Simulation summary

| crystal | symmetry | case | theory | remark | result |
|---|---|---|---|---|---|
| Cd$_{3}$Zn$_{4}$S$_{7}$ | R3m | - | GGA-PBEsol | - | softest optical mode frequency at q = 0 (negative if unstable) 26.43 cm^-1 |
| Ca$_{6}$ZrSe$_{8}$ | Fm$\bar{3}$m | -1.5% biaxial strain parallel to (001) | HSE06 | without LO-TO splitting | maximum zone-center phonon frequency (no LO-TO splitting) 270 cm^-1 |